Calculated properties

crystal; case; functional; remark; Ru 3d5/2 XPS peak position on a Fermi-referenced binding-energy scale calibrated with one measured line [eV]; ΔEB(Ru 3d5/2) relative to the substrate line [eV]
bare Ru(0001); "surface Ru atom (bonded to 9 Ru, and to C of the adsorbate; level with the adsorbate-free surface's top heavy atom) beside intact adsorbed CF3COOH, coverage 0.99 per nm²"; RPBE ΔSCF on r²SCAN+rVV10 geometries; its lab check passed, but had no case like this; 279.67; -0.33